Calculated properties

crystal & symmetry & case & theory & result \\
\hline
KGaH2 & Cmcm & - & r²SCAN & bulk modulus 22 GPa \\
rhombohedral Cl$_{4}$Li$_{6}$O & R$\bar{3}$c & - & r²SCAN & hole mass (along c) 0.49 m_e \\
cubic Mg$_{3}$Pd$_{2}$Ti & Fd$\bar{3}$m & - & r²SCAN & mean Bader charge (Mg) 1.42 e; mean Bader charge (Ti) 1.30 e; mean Bader charge (Pd) -2.78 e \\
trigonal CSeTiZr & P$\bar{3}$m1 & - & r²SCAN & electrons per atom (filled shells, Se 4p) 4.6; band centre from the Fermi level (filled shells, Se 4p) -4.60 eV \\
orthorhombic BaMg$_{6}$Sn$_{6}$ & Immm & Sn-119 Mossbauer data & r²SCAN & mean isomer shift against CaSnO3 or SnO2 2.32 mm/s \\
rhombohedral Cs$_{2}$F$_{6}$Li$_{2}$Zn & R$\bar{3}$m & - & r²SCAN & electrons per atom (filled shells, Cs 5p) 5.9; band centre from the valence band top (filled shells, Cs 5p) -5.19 eV; electrons per atom (filled shells, Zn 3d) 10; band centre from the valence band top (filled shells, Zn 3d) -2.34 eV; electrons per atom (filled shells, F 2p) 5.8; band centre from the valence band top (filled shells, F 2p) -1.60 eV \\
monoclinic C$_{10}$H$_{10}$Cl$_{4}$I$_{2}$N$_{2}$O$_{2}$U & C2/m & - & r2SCAN+rVV10 & energy above hull 202 meV/atom; cohesive energy 4.73 eV/atom; density 2.96 g/cm³; formation energy with spin-orbit coupling -0.539 eV/atom \\
ScRhZn4 & F-43m & - & HSE & calculated least direct gap 0.87 eV; calculated band gap with spin-orbit coupling 0.54 eV \\
monoclinic In$_{3}$N$_{3}$Sc$_{4}$V$_{2}$ & C2/c & - & r²SCAN & formation energy -1.15 eV per atom \\
triclinic H$_{18}$N$_{6}$S$_{7}$Sb$_{4}$Zn & P$\bar{1}$ & - & r2SCAN+rVV10 & mean Bader basin volume (Zn) 9.6 Å³; mean Bader basin volume (Sb) 24.8 Å³; mean Bader basin volume (N) 16.0 Å³; mean Bader basin volume (H) 4.0 Å³; mean Bader basin volume (S) 30.9 Å³ \\
monoclinic Nb$_{2}$NiS$_{5}$ & C2/m & - & HSE & calculated band gap 0.00 eV \\
tetragonal AlCoFeO$_{4}$ & P4$_{1}$ & - & r2SCAN+U & field gradient Vzz (Al) -0.38 ×10²¹ V/m²; field gradient's asymmetry (Al) 0.90; quadrupole coupling size (Al) 1.33 MHz; highest NQR line (Al) 0.358 MHz \\
orthorhombic Ba$_{2}$O$_{5}$Sc$_{2}$ & Pnma & - & r²SCAN & mean Bader charge (Ba) 1.53 e; mean Bader charge (Sc) 2.02 e; mean Bader charge (O) -1.42 e \\
orthorhombic HgTe$_{2}$Zn & Pmn2$_{1}$ & - & r2SCAN+rVV10 shifted to the HSE06 gap & refractive index at 589 nm (along a) 3.65; refractive index at 589 nm (along b) 3.58; refractive index at 589 nm (along c) 3.52 \\
La(OH)2Cl & Pnma & - & r²SCAN & energy above hull 0.0 meV/atom; cohesive energy 4.91 eV/atom; density 4.32 g/cm³ \\
CsPo2O6 & Fd-3m & - & r²SCAN & states at the Fermi level per eV per atom of its element (Po 6p) 0.008; states at the Fermi level per eV per atom of its element (O 2p) 0.050 \\
tetragonal Ni$_{12}$Si$_{3}$Ta & P4/mmm & - & r²SCAN & mean Bader charge (Ta) 1.37 e; mean Bader charge (Ni) -0.22 e; mean Bader charge (Si) 0.41 e \\
rhombohedral CsI$_{6}$K$_{2}$Pu & R3 & - & r2SCAN+rVV10 & site moments (Pu) 4.93 μB \\
YHfCu2Ga2 & P-6m2 & - & r²SCAN & field gradient Vzz (Cu) 2.81 ×10²¹ V/m²; field gradient's asymmetry (Cu) 0.00; quadrupole coupling size (Cu) 15.0 MHz; highest NQR line (Cu) 7.48 MHz; field gradient Vzz (Ga) 9.91 ×10²¹ V/m²; field gradient's asymmetry (Ga) 0.00 \\
triclinic In$_{2}$(SO$_{4}$)$_{3}$·5H$_{2}$O & P$\bar{1}$ & - & r2SCAN+rVV10 & electron mass (along b) 0.59 m_e; electron mass (at 8° from the normal to the ab plane) 0.63 m_e; electron mass (at 9° from the normal to the bc plane) 0.71 m_e \\
Cs2NaCuF6 & Fm-3m & - & r²SCAN & formation energy -2.57 eV per atom \\
triclinic C$_{15}$H$_{10}$Cl$_{3}$NO$_{2}$ & P$\bar{1}$ & - & HSE & calculated least direct gap 3.51 eV; calculated band gap with spin-orbit coupling 3.43 eV \\
O3-NaScO2 & R-3m & - & r²SCAN & mean Bader charge (Na) 0.86 e; mean Bader charge (Sc) 2.05 e; mean Bader charge (O) -1.45 e \\
CuAlCl4 & Pna21 & - & r2SCAN+rVV10 & electrons per atom (filled shells, Cu 3d) 9.9; band centre from the valence band top (filled shells, Cu 3d) -0.39 eV; electrons per atom (filled shells, Al 3p) 1.5; electrons per atom (filled shells, Cl 3p) 5.5; band centre from the valence band top (filled shells, Cl 3p) -4.12 eV \\
YRh6Ga5 & Cmmm & - & r²SCAN & mean Bader basin volume (Y) 12.3 Å³; mean Bader basin volume (Rh) 17.2 Å³; mean Bader basin volume (Ga) 11.7 Å³ \\
triclinic C$_{4}$H$_{7}$CdN$_{3}$O$_{6}$S & P$\bar{1}$ & - & r2SCAN+rVV10 & hole density of states mass 3.4 m_e; effective density of valence states at 300 K 1.6e+20 per cm³; distance to the next valence band 0.22 eV \\
tetragonal Au$_{4}$ScY$_{3}$ & P4/mmm & - & r²SCAN & unscreened plasma energy of free electrons 5.12 eV; least unscreened plasma energy over polarisations 4.53 eV; lowest plasmon 12.16 eV; plasmonic quality −ε1/ε2 at 633 nm 0.54; sunlight absorbed by an opaque piece 39 %; daylight through a 10 nm film 54 % \\
MgCdMnF6 & P-31c & - & r2SCAN+U & hole mass (in the ab plane) 37 m_e \\
rhombohedral Fe$_{3}$Nb & R$\bar{3}$m & - & r²SCAN & net magnetic moment 1.52 μB per atom \\
tetragonal Br$_{5}$CsMnTl$_{2}$ & I4/mcm & - & r2SCAN+U+rVV10 & band centre from the valence band top (filled shells, Mn 3d) -3.24 eV; electrons per atom (filled shells, Br 4p) 5.5; band centre from the valence band top (filled shells, Br 4p) -1.65 eV \\
rhombohedral C$_{6}$H$_{14}$Cl$_{6}$N$_{2}$Pt & R$\bar{3}$m & - & r2SCAN+rVV10 & shear modulus 8.9 GPa; Young's modulus 23.3 GPa; Poisson ratio 0.32; density 2.74 g/cm³; hydrostatic bulk modulus 20.7 GPa; universal anisotropy index 3.1 \\
triclinic AsO$_{7}$P$_{2}$ & P1 & - & r²SCAN & r2SCAN gap without the coupling 3.17 eV \\